| Crystal | Space group | System | Method | Remark | Result |
|---|---|---|---|---|---|
| AlN (aluminium nitride) | P6₃mc | ordered B-for-Al substitution (1 per 8 Al sites), hexagonal wurtzite, P3m1-symmetric Al₇BN₈ cell with no net charge, stretched along [0001], free of lateral and shear stress | r²SCAN | not checked against measurements; earlier instabilities weren't tested; the crystal gives way abruptly | ideal tensile strength σ_ideal at the first Cauchy stress maximum 27.8 GPa; engineering strain corresponding to the ideal tensile strength 8.8 % |
| β-trisilicon tetranitride | - | substitutional beryllium impurity at the silicon site, using elemental reference phases for the atomic chemical potentials | rev-vdW-DF2 with HSE06 band edges | not checked against measurements | formation energy for E_F in the middle of the band gap 0.45 eV; q minimizing the formation energy E_f(q) at E_F = E_g/2 above the VBM -2 e |
| amorphous InGaZnO₄ surface with OH at an areal density of 6.9 nm⁻² | - | surface O atom (bonded to Zn and Ga, and to Al of the adsorbate; 0.5 Å below the adsorbate-free surface's top heavy atom) beside intact adsorbed AlCl3, coverage 0.86 × 10¹⁴ cm⁻² | PBEsol ΔSCF on r2SCAN+rVV10 geometries | its lab check passed, but had no case like this; one small patch, and a learned potential made the glass; the surface is metastable, as it has a lower form; a bond of the surface opens | O 1s binding energy (referenced to the vacuum level of the adsorbate-free surface, calibrated to one measured line) 535.54 eV; O 1s binding energy shift relative to the substrate peak 0.90 eV |
| one Pb atom on free-standing monolayer 1H-WS2 with two S vacancies, one in each face and as close as they can be | - | - | rev-vdW-DF2 on r2SCAN+rVV10 geometries | not checked against measurements | trans-sheet penetration energy barrier measured from the as-landed position 5.60 eV |
| Cu | Fm-3m | Li on Cu's site at the top of the slip by 1/6[11-2] on (111) | r²SCAN | not checked against measurements | segregation energy at the site closest to the fault plane (negative = bound) -0.035 eV; Δγ per 1% of sites (dilute random solution estimate) -2.0 mJ/m² |
| tetragonal (P42/nmc) Hf0.5Zr0.5O2 with Ge on 6.25% of the cation sites | - | clamped to the polar phase's (111) plane at 0% biaxial strain, in its own lowest orientation, one quasi-random Hf15Zr15Ge2O64 cell | r2SCAN+rVV10 | this method missed its lab check | mean static k value at fixed strain 50.0; static permittivity normal to the film at fixed strain, with its fourfold axis at about 55° to the film's normal 49.3; lowest eigenvalue of the clamped static dielectric tensor 18.6; intermediate principal static dielectric constant (strain-clamped) 61.5; largest principal static dielectric constant at fixed strain 69.9 |
| wurtzite gallium mononitride | P6₃mc | substitutional bismuth impurity at the gallium site | r²SCAN | - | number of singly occupied orbitals in the +2 charge state 0.0; number of singly occupied orbitals in the +1 charge state 1; number of singly occupied orbitals in the 0 charge state 0.0; m_loc(Bi), q = +1, PAW-sphere projection 0.04 Bohr magnetons |
| short-circuited Pt(001)/PbTiO₃(001)/Pt(001) capacitor with a tetragonal P4mm film | - | 16 cation planes thick, ending in TiO2 below and PbO above, fcc Pt strained to fit the film, abrupt single-domain model, polarized toward the top interface, planes counted from the interface that the polarization points away from | r2SCAN+rVV10 | not checked against measurements | layer-resolved out-of-plane cation–anion polar shift (cation layer 1) 0.30 angstrom; layer-resolved out-of-plane cation–anion polar shift (cation layer 2) 0.46 angstrom; layer-resolved out-of-plane cation–anion polar shift (cation layer 3) 0.35 angstrom; layer-resolved out-of-plane cation–anion polar shift (cation layer 4) 0.48 angstrom; layer-resolved out-of-plane cation–anion polar shift (cation layer 5) 0.34 angstrom; layer-resolved out-of-plane cation–anion polar shift (cation layer 6) 0.48 angstrom |
| amorphous In-Ga-Zn oxide (In:Ga:Zn = 2:1:2) | - | O atom (bonded to 4 In; 3.59 Å from the defect) at interstitial H (charge -1; as a hydroxyl; nearest metals Zn at 2.3 Å, Zn at 2.4 Å, In at 2.5 Å, In at 2.7 Å and In at 3.3 Å) | LAK on r2SCAN geometries | such values missed their lab check; a learned potential made the glass; metals trap two of the electrons, and in HSE06 such forms are almost never as stable as charge +1; includes a lasting rearrangement of the glass | ¹⁷O quadrupole coupling constant (C_Q) 2.13 MHz |
| amorphous Ga2O3 | - | O atom (neighbours Ga at 1.97 Å (which has 4 O), Ga at 2.00 Å (5 O), Ga at 2.03 Å (5 O), Ga at 2.24 Å (5 O)), defect-free, quenched sample 2, 1 eV broadening, energy scale calibrated to ZnO's measured peak | r2SCAN with a full core hole | not checked against measurements; a learned potential made the glass | oxygen K-edge photoabsorption cross section at peak 1 of 4 1.70 Mb; X-ray absorption cross-section σ at the 2nd of 4 O K-edge peaks 0.67 Mb; O K-edge XANES peak cross-section (peak 3 of 4) 0.73 Mb; absolute height of the 4th of 4 oxygen K-edge XAS peaks 0.78 Mb |
| Rh(111)/NiAl(110) interface (fcc/CsCl structure) | - | listed bottom to top, 13:7 surface-cell match, strain ≤ 0.8%, close-packed rows parallel | r2SCAN + Landauer transport | this method missed its lab check on sharp joins of pure metals; an idealized interface; it has moments that may be an artifact | areal resistance 0.643 fΩ m²; R̄ (incident from bottom Rh) 66.6 %; mean electron reflection probability, upper NiAl side 28.3 %; specific Landauer conductance (per unit area) 0.7383 ×10¹⁵ S/m² |
| TaRhGe | Pnma | relaxed using the r2SCAN functional, b the shortest axis and c the longest | r2SCAN with spin–orbit coupling | - | ρλ along the a axis at constant λ 65.7 ×10⁻¹⁶ Ω m²; resistivity–mean free path product for transport along b, constant-λ approximation 57.4 ×10⁻¹⁶ Ω m²; ρ₀λ product along c (constant mean free path approximation) 92.5 ×10⁻¹⁶ Ω m²; constant-mean-free-path ρλ (harmonic mean over the three principal axes) 69.1 ×10⁻¹⁶ Ω m² |
| Al3Ni | Pnma | stoichiometric crystal | PBEsol + transition-state theory with r2SCAN vibrations | the same calculation in r2SCAN missed its lab check on diffusion in compounds; leaves out a mechanism that could be faster; a lower path may exist | E_a of the net-transport (non-tracer) diffusivity of Ni along a at 300 °C 2.50 eV; log₁₀(D_a / cm² s⁻¹) for net Ni transport at 100 °C (non-tracer) -34.3; log₁₀(D_a / cm² s⁻¹) for net Ni transport at 300 °C (non-tracer) -22.5; log₁₀(D_a / cm² s⁻¹) for net Ni transport at 400 °C (non-tracer) -19.2 |
| the gas-phase dissociative ionization e⁻ + Nb(OH)4 → Nb(OH)3⁺ + OH + 2 e⁻ | - | - | CCSD(T)//ωB97X-D3(BJ) | not checked against measurements | 0 K thermochemical limit for the reaction 10.76 eV |
| clean Ru(0001) | - | O atom (in C8H8O2Ru; bonded to C, and to Ru of the surface; one of 2 alike) of reacted tricarbonyl(1,3-cyclohexadiene)ruthenium (split into C8H8O2Ru (on Ru) and CO (on Ru)), coverage 0.99 × 10¹⁴ cm⁻² | r2SCAN+rVV10 | other products may be lower | bond length d(O-C) 1.24 angstrom; O(adsorbate)-Ru(surface) bond distance 2.22 angstrom; vertical offset Δz from the highest non-H atom of the pre-adsorption surface 2.2 angstrom |
| Σ13 (111) twist grain boundary in fcc Al | - | - | RPBE | the same calculation in r2SCAN missed its lab check | γ_GB 0.220 J/m2 |